DFT results

ordered Mg₀.₅Zn₀.₅O in Pmn2₁, #31, uniaxial strain ε = +2% along [010] by PET-OMat-S (machine-learned potential) → energy relative to the unstrained structure 1.091 meV/atom, stress along the uniaxial loading direction (positive for tension) 1.411 GPa
Co8GeSi7 in R3, +1.8% shear strain between [0001] and [1-100] by DFT (PBEsol) → energy relative to the unstrained structure 1.291 meV/atom, shear stress σ_s 2.151 GPa
ordered Cs₀.₂₅Rb₀.₇₅H in Pm3̄m, #221, +1.5% uniaxial deformation along [110], cell otherwise fixed by DFT (PBE) → energy relative to the unstrained structure -0.022 meV/atom, stress along the uniaxial loading direction (positive for tension) 0.312 GPa
ordered Ga₀.₂Al₀.₈As in Imm2, #44, uniaxial strain ε = +0.5% along [001] by DFT-LDA → energy relative to the unstrained structure 0.125 meV/atom, stress along the uniaxial loading direction (positive for tension) 0.379 GPa
ordered Si₀.₅Ge₀.₅ in Pmma, #51, under biaxial strain of -3% in the (100) plane, other dimensions fixed by rSCAN → energy relative to the unstrained structure 28.04 meV/atom, mean in-plane normal stress in the tension-positive convention -7.411 GPa
Zn₂GeSiN₄ in Pc, #7, under biaxial strain of +2.25% in the (001) plane, other dimensions fixed by SevenNet-0 (machine-learned potential) → energy relative to the unstrained structure 13.85 meV/atom, mean in-plane normal stress in the tension-positive convention 8.457 GPa
Hg5Se2Te3 in C2, -3% biaxial strain in the (001) plane by SevenNet-0 (machine-learned potential) → energy relative to the unstrained structure 5.934 meV/atom, mean in-plane normal stress in the tension-positive convention -0.914 GPa
Mn2Fe2PdNi3 in P4mm, -0.75% uniaxial strain along [001] by PET-OMat-S (machine-learned potential) → energy relative to the unstrained structure 0.165 meV/atom, stress along the uniaxial loading direction (positive for tension) -0.592 GPa